Computed values

Calculations on ZrPtZn2 [F-43m] with r2SCAN yield a plasma frequency of 2.91 eV, a r.m.s. Fermi speed of 3.50 ×10⁵ m/s and a ρλ of 23.9 ×10⁻¹⁶ Ω m².
With r2SCAN, we obtain for Mn6Si2B [P-62m] a plasma frequency of 3.90 eV, a r.m.s. Fermi speed of 3.96 ×10⁵ m/s, a ρλ of 13.3 ×10⁻¹⁶ Ω m², a lowest free-carrier plasma energy of 3.05 eV, a largest principal plasma frequency of 5.19 eV and a best-axis ρλ of 7.19 ×10⁻¹⁶ Ω m².
Calculations on YPdGa [P-62m] with r2SCAN yield a plasma frequency of 4.13 eV, a r.m.s. Fermi speed of 4.12 ×10⁵ m/s, a ρλ of 13.7 ×10⁻¹⁶ Ω m², a lowest free-carrier plasma energy of 3.51 eV, a largest principal plasma frequency of 5.14 eV and a best-axis ρλ of 9.08 ×10⁻¹⁶ Ω m².
With r2SCAN, we obtain for LaMgIr [P-62m] a plasma frequency of 2.46 eV, a r.m.s. Fermi speed of 3.05 ×10⁵ m/s, a ρλ of 28.3 ×10⁻¹⁶ Ω m², a lowest free-carrier plasma energy of 2.32 eV, a largest principal plasma frequency of 2.72 eV and a best-axis ρλ of 26.5 ×10⁻¹⁶ Ω m².